DFT results

crystal	functional	remark	result
Cmc21 BaZnF4(110) on Fd-3m Si(100)	r2SCAN+rVV10	-	work of separation per unit area 1.17 J/m2; d_min (film–substrate) 1.66 Å; interface dipole potential -1.47 eV
Im-3m Nb(110) on P21/c LaVO4(010)	r2SCAN+rVV10	this method failed a lab check: work of separation	work of separation per unit area 2.05 J/m2
film of Ta2Ni(211) on RbCaF3(100)	r2SCAN+rVV10	this method failed a lab check: work of separation	work of separation per unit area 1.01 J/m2
film of TiN(100) on BiInO3(110)	r2SCAN+rVV10	this method failed a lab check: work of separation	work of separation per unit area 1.28 J/m2
film of InGaP2(112) [zincblende (110)] on InGaSb2(100) [zincblende (110)]	r2SCAN+rVV10	-	work of separation per unit area 0.735 J/m2; d_min (film–substrate) 2.55 Å; interface dipole potential 0.377 eV
Pb(111)/HfSiO4(100) (zircon type) stack	r2SCAN+rVV10	this method failed a lab check: a work of adhesion's change between two substrates	interface separation energy 0.430 J/m2; effective work of adhesion min(W_sep, 2γ_metal) 0.434 J/m2; Young contact angle θ_Y 93.9 °
film of BaAg5(11-21) on CaSO4(001)	r2SCAN+rVV10	this method failed a lab check: work of separation	work of separation per unit area 0.438 J/m2
film of Co2Si(001) on K2S3(100)	r2SCAN+rVV10	this method failed a lab check: work of separation	work of separation per unit area 2.60 J/m2
film of Ag(100) on PrCuS2(011)	r2SCAN+rVV10	this method failed a lab check: work of separation	work of separation per unit area 1.07 J/m2
I-42d CaGeN2(001) on I-42d ZnGeP2(100)	r2SCAN+rVV10	-	work of separation per unit area 1.81 J/m2; d_min (film–substrate) 1.66 Å; interface dipole potential -1.73 eV
film of ScSe(100) on ZnCO3(10-14)	r2SCAN+rVV10	this method failed a lab check: work of separation	work of separation per unit area 0.737 J/m2
film of ScAl3(100) on cubic NbN(100)	r2SCAN+rVV10	-	work of separation per unit area 1.92 J/m2; d_min (film–substrate) 2.19 Å; interfacial contact potential 0.578 eV
film of Ta2C(0001) on CuAl2(110)	r2SCAN+rVV10	-	work of separation per unit area 4.04 J/m2; d_min (film–substrate) 2.65 Å; interfacial contact potential 0.562 eV
film of WN(10-10) on NaInSe2(10-14)	r2SCAN+rVV10	this method failed a lab check: work of separation	work of separation per unit area 0.470 J/m2
P4/mbm KAlF4(001) on Pcca BiGaO3(100)	r2SCAN+rVV10	-	work of separation per unit area 0.455 J/m2; d_min (film–substrate) 2.54 Å; interface dipole potential -1.10 eV
bilayer NbCrSe5	r2SCAN+rVV10	this method failed a lab check: work of separation	separation energy per unit area 0.435 J/m2